DFT results

Within r2SCAN+SOC, molybdenum at the niobium position in monoclinic NbAsTe [C2/m, No. 12] (1 out of 10) (remark: doubtful: it includes the strain energy of another functional's geometry) is found to have a substitution energy of 1.46 eV.